First-principles data

Calculations on 2H-moly disulfide with HSE yield a calculated smallest direct gap of 2.08 eV and a calculated fundamental gap including spin–orbit effects of 1.47 eV.

With HSE, we obtain for triclinic C6H5IN2O2 in P-1, No. 2 a calculated smallest direct gap of 2.38 eV, a calculated fundamental gap including spin–orbit effects of 2.31 eV and a calculated spin-orbit-corrected direct band-gap energy of 2.37 eV.

Calculations on monoclinic KPu2O7 in Pm, No. 6 with r2SCAN+U yield a calculated smallest direct gap of 1.18 eV and a calculated fundamental gap including spin–orbit effects of 0.74 eV.

With r²SCAN, we obtain for rhombohedral SnGeO3 in R-3, No. 148 a calculated smallest direct gap of 2.64 eV and a calculated fundamental gap including spin–orbit effects of 2.21 eV.

With r2SCAN+rVV10, we obtain for monoclinic C12H8N6 in P21/c, No. 14 a calculated smallest direct gap of 1.48 eV.

With HSE, we obtain for cubic Rb2PoCl6 in Fm-3m, No. 225 a calculated smallest direct gap of 4.21 eV, a calculated fundamental gap including spin–orbit effects of 2.88 eV and a calculated spin-orbit-corrected direct band-gap energy of 3.29 eV.

With HSE, we obtain for monoclinic PdC6N2H18Cl2 in C2/m, No. 12 a calculated smallest direct gap of 3.97 eV and a calculated fundamental gap including spin–orbit effects of 3.90 eV.

Calculations on monoclinic Ca5(HAsO4)2(AsO4)2·4H2O in C2/c, No. 15 with HSE yield a calculated smallest direct gap of 6.05 eV and a calculated fundamental gap including spin–orbit effects of 6.03 eV.

Calculations on monoclinic Pu2Br2Cl3 in C2/m, No. 12 with r2SCAN+rVV10 yield a calculated smallest direct gap of 0.29 eV and a calculated fundamental gap including spin–orbit effects of 0.23 eV.

With HSE, we obtain for SrBAsO5 in P3121 a calculated smallest direct gap of 5.52 eV and a calculated fundamental gap including spin–orbit effects of 5.52 eV.

With HSE, we obtain for PdGeS3 in C2/m a calculated smallest direct gap of 2.53 eV and a calculated fundamental gap including spin–orbit effects of 2.21 eV.

With HSE, we obtain for tetragonal NaTlCdF6 in P42nm, No. 102 a calculated smallest direct gap of 4.91 eV, a calculated fundamental gap including spin–orbit effects of 4.59 eV and a calculated spin-orbit-corrected direct band-gap energy of 4.88 eV.

With HSE, we obtain for orthorhombic perovskite iron titanium trioxide a calculated smallest direct gap of 2.03 eV.

Calculations on monoclinic TaNb2Se4S2 in Cm, No. 8 with HSE yield a calculated smallest direct gap of 0.39 eV.

With HSE, we obtain for Na2LiCoF6 in I4/m a calculated smallest direct gap of 5.32 eV and a calculated fundamental gap including spin–orbit effects of 5.24 eV.

With HSE, we obtain for monoclinic KThSb2Se6 in P21/c, No. 14 a calculated smallest direct gap of 1.51 eV, a calculated fundamental gap including spin–orbit effects of 1.09 eV and a calculated spin-orbit-corrected direct band-gap energy of 1.47 eV.